Computed values

| formula | space group | functional | absolute difference between majority- and minority-spin VBM energies [eV] | spin splitting between the conduction band edges [eV] |
|---|---|---|---|---|
| V2OF5 | P1 | r2SCAN+U | 2.84 | 1.06 |